Simulation summary

Calculations on the band of the C-C stretch of CH bonded to two C and Ru (the lower in wavenumber of 2 such; one mode per cell) at the reacting site after the step O-H* + RuCp2 → O-Ru(C5H5)* + CpH on α-cristobalite SiO2(101) with 4.9 single silanols per nm² (1.6 nm² cell) with DFT (PBEsol) (remark: the product may have lower forms) yield a mean internuclear distance r of the bonds taking part in the stretch of 1.440 Å.

With DFT (PBEsol), we obtain for the band of the antisymmetric Pt-C stretch of CH3 bonded to Pt (one mode per cell) at the reacting site after the step Pt(MeCp)Me3 → Pt(MeCp)Me2* + Me* on O/Ru(0001) at θ = 1/4 ML, hcp hollow sites, (2×2) (in-plane cell area of 1.0 nm²) (remark: the product may have lower forms) a mean internuclear distance r of the bonds taking part in the stretch of 2.076 Å.